Simulation summary

K₂SnSe₃ (#2), temp. 300 K; r2SCAN+rVV10; κL along a in a single 100 nm grain: 0.53 W m⁻¹ K⁻¹; κL ∥ b (within one 100 nm grain): 0.51 W m⁻¹ K⁻¹; single-grain lattice thermal conductivity κl (c axis, 100 nm grain): 0.58 W m⁻¹ K⁻¹
Bi₂OS₂ (#36), temp. 300 K; r2SCAN meta-GGA; κL along a in a single 100 nm grain: 1.7 W m⁻¹ K⁻¹; κL ∥ b (within one 100 nm grain): 0.75 W m⁻¹ K⁻¹; single-grain lattice thermal conductivity κl (c axis, 100 nm grain): 0.73 W m⁻¹ K⁻¹
Mg3VO4 (Cmmm), at 300 K; r2SCAN+U; κL along a in a single 100 nm grain: 17 W m⁻¹ K⁻¹; κL ∥ b (within one 100 nm grain): 15 W m⁻¹ K⁻¹; single-grain lattice thermal conductivity κl (c axis, 100 nm grain): 22 W m⁻¹ K⁻¹
Ba₇Ge(BO₃)₆ (#148), temp. 600 K; r2SCAN meta-GGA; κL along a in a single 100 nm grain: 0.79 W m⁻¹ K⁻¹; κL ∥ b (within one 100 nm grain): 0.79 W m⁻¹ K⁻¹; single-grain lattice thermal conductivity κl (c axis, 100 nm grain): 0.85 W m⁻¹ K⁻¹
CrVO4-type indium phosphate, temp. 300 K; r2SCAN meta-GGA; κL along a in a single 100 nm grain: 8.3 W m⁻¹ K⁻¹; κL ∥ b (within one 100 nm grain): 3.9 W m⁻¹ K⁻¹; single-grain lattice thermal conductivity κl (c axis, 100 nm grain): 5.8 W m⁻¹ K⁻¹
V₃Si₂O₈ (#7), temp. 600 K; r2SCAN+U; κL along a in a single 100 nm grain: 5.0 W m⁻¹ K⁻¹; κL ∥ b (within one 100 nm grain): 5.0 W m⁻¹ K⁻¹; single-grain lattice thermal conductivity κl (c axis, 100 nm grain): 5.2 W m⁻¹ K⁻¹
indium monotelluride (InTe) (#166), temp. 300 K; r2SCAN+rVV10; κL along a in a single 100 nm grain: 3.5 W m⁻¹ K⁻¹; κL ∥ b (within one 100 nm grain): 3.5 W m⁻¹ K⁻¹; single-grain lattice thermal conductivity κl (c axis, 100 nm grain): 0.64 W m⁻¹ K⁻¹
BaPtTeO₆ (#149), temp. 300 K; r2SCAN meta-GGA; κL along a in a single 100 nm grain: 7.4 W m⁻¹ K⁻¹; κL ∥ b (within one 100 nm grain): 7.4 W m⁻¹ K⁻¹; single-grain lattice thermal conductivity κl (c axis, 100 nm grain): 2.7 W m⁻¹ K⁻¹